Computed values

crystal	case	theory	remark	result
CH3CH2O adsorbed on CH2CHCHCH2-precovered Mo(110) with 1.8 CH2CHCHCH2 per nm²	surface cell area 1.12 nm²	r²SCAN+rVV10//rev-vdW-DF2	the same calculation in rev-vdW-DF2 missed its lab check on clean surfaces; the layer has a lower arrangement that the search missed	E_form (ref. CH4(g), H2O(g), H2(g)) -0.03 eV; weakening of adsorption relative to the clean surface (positive if weaker) 0.11 eV
Ge vacancy near the SiO2/relaxed Si0.25Ge0.75(001) interface	6.1 Å into Si0.25Ge0.75 from interface 2, 3 Ge/1 Si-bonded site, EF at VBM(Si0.25Ge0.75), Ge reservoir	HISS	one site in one model; a nearby site is lower; a lower state of another sort isn't counted; not checked against measurements	formation energy (q = -2) 5.33 eV
a-In-Ga-Zn-O (In:Ga:Zn = 2:2:1) containing an F_i defect	site where it relaxes to a fluoride ion in charge state -1, F coordinated to two In atoms at 2.18 and 2.32 Å, EF at the CBM, relative to ½F2	HSE06 (relaxed in HSE06)	a learned potential made the glass; not checked against measurements; one site in one model	defect formation energy, q = -1 -3.33 eV
cyclo-C(CHCO)CHCHCHCH adsorbed on Rh(100)	-	rev-vdW-DF2	this method missed its lab check	E_form (ref. H2O(g), CH4(g), H2(g)) 5.72 eV
F on O's site in amorphous In2O3	at an O site originally bonded to In at 2.12 Å, In at 2.12 Å, In at 2.18 Å, In at 2.25 Å, Fermi level at the conduction band minimum, against ½F2 and ½O2	HSE06 (relaxed in HSE06)	a learned potential made the glass; not checked against measurements; one site in one model	defect formation energy, q = +1 -1.44 eV
fluorine substituting for oxygen in amorphous InGaZnO4 with a low density of 5.24 g/cm³	at an O site with original Ga–O bonds of 1.86 and 1.90 Å and Zn–O bonds of 2.03 and 2.27 Å, EF at the CBM, referenced to ½F2 and ½O2	DD-PBE0	a learned potential made the glass; not checked against measurements; one site in one model; includes a lasting rearrangement of the glass	defect formation energy, q = +1 0.24 eV
atomic Al adsorbed on Al-terminated Ni2Al3(10-11)	-	RPBE//rev-vdW-DF2	the same calculation in rev-vdW-DF2 missed its lab check	formation energy referenced to solid Al -0.10 eV
O_i point defect near the interface of a-Al2O3 on a-In3GaZn2O8	d = 5.0 Å into a-Al2O3 (interface 2), coordination 2 Al + 1 O for charge 0 and 3 Al for charge -2, Fermi level at the a-In3GaZn2O8 valence-band maximum, μ from O2 molecules	HSE06	one site in one model; its depth differs with its charge; not checked against measurements	formation energy (q = -1) 3.23 eV; formation energy (q = -2) 4.16 eV
BH2 on Ir(211) with 3.7 preadsorbed B atoms per nm²	surface cell area 1.09 nm²	RPBE//rev-vdW-DF2	the same calculation in rev-vdW-DF2 missed its lab check on clean surfaces; an adsorbed state may be short-lived	ΔE_form (ref. BH3(g) and H2(g)) -1.80 eV; weakening of adsorption relative to the clean surface (positive if weaker) 0.21 eV
a-InGaZnO (In:Ga:Zn = 1:2:1) with one O atom replaced by F	O site originally coordinated by Ga (1.84 Å), Zn (1.92 Å) and In (2.10 Å), EF at the CBM, referenced to ½F2 and ½O2	HISS	a learned potential made the glass; not checked against measurements; one site in one model; includes a lasting rearrangement of the glass	defect formation energy, q = +1 -0.58 eV
interstitial O near the interface of SiO2 on the polar faces of 4H-SiC (model 3)	5.6 Å into the 4H-SiC from interface 1, the Si face, (0001), of 4H-SiC against SiO2, bonded to 1 C + 2 Si at charge +2, bonded to 4 Si at charge -2, Fermi level at the VBM of 4H-SiC, against O2 molecules	HISS	one site in one model; not checked against measurements	formation energy (q = 0) 0.74 eV
SiHI2 coadsorbed with a pre-existing acetylacetonate adlayer (1.9 acac per nm²) on a Ni/Si-terminated NiSi(111) slab	1.54 nm² cell, acac: acetylacetonate	optB88-vdW//rev-vdW-DF2	the same calculation in rev-vdW-DF2 missed its lab check on clean surfaces	E_form (ref. HI(g), SiH4(g), H2(g)) -2.63 eV
an interstitial N2 molecule in amorphous In-Ga-Zn oxide (In:Ga:Zn = 3:2:1)	at a site beside a void where it rests at charge 0 as an N2 molecule, with N bonded to no metal, and N bonded to no metal, Fermi level at the conduction band minimum, against N2 gas	DD-PBE0	a learned potential made the glass; not checked against measurements; without dispersion; one site in one model; includes a lasting rearrangement of the glass	defect formation energy, q = 0 1.61 eV
CH3CHI adsorbed on CH2CHCH2-precovered Ru(0001) with 2.9 CH2CHCH2 per nm²	surface cell area 1.02 nm²	RPBE//rev-vdW-DF2	the same calculation in rev-vdW-DF2 missed its lab check on clean surfaces; an adsorbed state may be short-lived	E_form (ref. CH4(g), HI(g), H2(g)) 2.85 eV; weakening of adsorption relative to the clean surface (positive if weaker) -0.48 eV
a Ga vacancy near the interface of HfO2 on GaAs(110)	3.3 Å into the GaAs from interface 2, the lower (110) face of GaAs against HfO2, at a site bonded to 4 As, Fermi level at the VBM of GaAs, against α-Ga	HISS	one site in one model; includes a wider rearrangement of the stack; not converged with the cell's size; a hybrid's energy for a metal is a doubtful reference; not checked against measurements	formation energy (q = +2) 3.19 eV
Cu(CH3) on the Al/Cu-terminated (101) facet of the θ phase of CuAl2	-	optB88-vdW//rev-vdW-DF2	the same calculation in rev-vdW-DF2 missed its lab check	formation energy with Cu(s), CH4(g) and H2(g) as reference states 0.55 eV